Computed values

TM predicts that Hf_Sc in CrScMgS4 (Imma) (1 of 4 replaced) (remark: doubtful: it includes the strain energy of another functional's geometry) has a substitution energy of 1.15 eV.
DFT-PBEsol predicts that Sr_Nb in cation-ordered rock-salt trilithium niobate (1 of 4 replaced) has a substitution energy of 9.68 eV.
r2SCAN+D3(BJ)-ATM gives Mo_Ta (site 2 of 2) in Ta4SrO11 (P6_322) (1 of 8 replaced) (remark: doubtful: it includes the strain energy of another functional's geometry) a substitution energy of 4.00 eV.
DFT-r2SCAN gives Ce_Ti (12-fold site) in Ti5Te4 (I4/m) (1 of 15 replaced) a substitution energy of 0.77 eV.
DFT-HSE06 predicts that Re substituting for Co in CsCl-type CoSi (Pm-3m) (1 in 16) has a substitution energy of 0.47 eV.
MACE-MPA-0 (machine-learned potential) gives Mn substituting for Pd (site 2 of 3) in Pd3Au2Cu3 (Pmmm) (1 in 12) a substitution energy of 0.10 eV.
vdW-DF-C09 predicts that Pd_Ir (site 2 of 2) in Ir6CrV (P-6m2) (1 of 18 replaced) (remark: doubtful: it includes the strain energy of another functional's geometry) has a substitution energy of 0.69 eV.
DFT-r2SCAN gives Ag_Cu in CuCo7 (Fm-3m) (1 of 4 replaced) a substitution energy of 1.25 eV.
DFT-HSE06 predicts that Al_In in InOsCa2O6 (P2_1/c) (1 of 4 replaced) (remark: not the ground state; doubtful: two programs disagree under PBEsol) has a substitution energy of -3.24 eV.
MACE-MPA-0+D3(BJ) (machine-learned potential) predicts that Te_S (site 2 of 5) in ordered Hf0.8Zr0.2SSe (P3m1) (1 of 15 replaced) has a substitution energy of 1.25 eV.
r2SCAN+rVV10 predicts that Al_Pb (3-fold site) in Pb3O4 (trilead tetraoxide) (P4_2/mbc) (1 of 12 replaced) has a substitution energy of -3.08 eV.
DFT-HSE06 predicts that Nb_V in Al4VO7 (Cmcm) (1 of 4 replaced) (remark: doubtful) has a substitution energy of 2.78 eV.
DFT-PBEsol predicts that Zn_Ni (site 3 of 4) in Ni8Y3Ca (Cm) (1 of 24 replaced) has a substitution energy of -0.03 eV.
DFT-HSE06 gives Al_N in CN (Pnnm) (1 of 16 replaced) a substitution energy of 4.35 eV.
DFT-PBEsol gives Ta substituting for W in WAl3 (Pmm2) (1 in 8) a substitution energy of -0.36 eV.
DFT-r2SCAN gives As_O (site 2 of 3) in Sn2BaO3 (Pca2_1) (1 of 12 replaced) a substitution energy of 4.27 eV.
WC gives Pd_Li in ilmenite-type lithium metaniobate (R-3) (1 of 8 replaced) (remark: doubtful: it includes the strain energy of another functional's geometry) a substitution energy of 5.00 eV.
PET-MAD-S 1.6 (machine-learned potential) gives As_P (site 1 of 2) in Al3P2Sb (P3m1) (1 of 18 replaced) a substitution energy of 0.14 eV.
MACE-MPA-0 (machine-learned potential) predicts that Cd_Al (next to 6 Al, 4 Co and 4 Cu) in Al4Cu2CoRu (P4mm) (1 of 16 replaced) has a substitution energy of 1.54 eV.
DFT-r2SCAN gives Nb_Cr in CrO2F2 (chromium difluoride dioxide) (P2_1/c) (1 of 8 replaced) (remark: doubtful: it includes the strain energy of another functional's geometry) a substitution energy of -1.49 eV.
rev-vdW-DF2 gives Si_Al (site 2 of 3) in Al4Cu3PtLa2 (P-4m2) (1 of 16 replaced) (remark: doubtful: it includes the strain energy of another functional's geometry) a substitution energy of -0.11 eV.
MS-B86bl gives Sb_Ta in Ta4LaO12 (Im-3m) (1 of 8 replaced) (remark: doubtful: it includes the strain energy of another functional's geometry) a substitution energy of 5.28 eV.
r2SCAN+D3(BJ) gives I_Se (site 2 of 4) in Mo4TaS6Se4 (Cm) (1 of 8 replaced) a substitution energy of 0.65 eV.
MS0 predicts that Bi_Se (site 2 of 2) in ordered CuAlSe1.5Te0.5 (C2) (1 of 12 replaced) (remark: doubtful: it includes the strain energy of another functional's geometry) has a substitution energy of 2.50 eV.